Simulation summary

We ran PBEsol on F on the O site (F_{O}) in rutile SnO2 (in the q = +1 charge state) and found that its smallest eigenvalue of the on-site force-constant matrix of F is 2.6 eV/Å², its middle eigenvalue of the on-site force-constant matrix of F is 6.0 eV/Å² and its on-site IFC of F (stiffest axis) is 11.0 eV/Å². When interstitial F (F_{i}) in β-SiC (in the q = -1 charge state) is calculated with PBEsol, the F self-force constant (same in all directions) is 14.0 eV/Å². When F on the As site (F_{As}) in zinc-blende AlAs [F-43m] (uncharged defect, fluorine relaxed away from the ideal site, effectively an interstitial with an adjacent vacancy) is calculated with r²SCAN, the smallest eigenvalue of the on-site force-constant matrix of F is 2.5 eV/Å², the middle eigenvalue of the on-site force-constant matrix of F is 3.1 eV/Å² and the on-site IFC of F (stiffest axis) is 10.0 eV/Å². We ran r²SCAN on interstitial F (F_{i}) in monoclinic Ga2O3 (in the q = -1 charge state) and found that its smallest eigenvalue of the on-site force-constant matrix of F is 7.4 eV/Å², its middle eigenvalue of the on-site force-constant matrix of F is 13.7 eV/Å² and its on-site IFC of F (stiffest axis) is 15.8 eV/Å². We ran r²SCAN on interstitial F in zinc-blende BP [F-43m] (charge +1) (remark: rough, as an atom is too loosely held to be harmonic; its structure depends on the supercell's size) and found that its smallest eigenvalue of the on-site force-constant matrix of F is 1.6 eV/Å², its middle eigenvalue of the on-site force-constant matrix of F is 5.7 eV/Å² and its on-site IFC of F (stiffest axis) is 34.6 eV/Å². We ran HSE06 on F on As's site in zinc-blende InAs [F-43m] (neutral, F relaxed off the site, like an interstitial beside a vacancy) (remark: rough, as a distortion around the defect is nearly unstable) and found that its smallest eigenvalue of the on-site force-constant matrix of F is 1.0 eV/Å², its middle eigenvalue of the on-site force-constant matrix of F is 1.9 eV/Å² and its on-site IFC of F (stiffest axis) is 7.2 eV/Å². When F on the O site (F_{O}) in tetragonal GeO2 (in the q = +1 charge state) is calculated with HSE06, the smallest eigenvalue of the on-site force-constant matrix of F is 5.5 eV/Å², the middle eigenvalue of the on-site force-constant matrix of F is 8.7 eV/Å² and the on-site IFC of F (stiffest axis) is 13.9 eV/Å².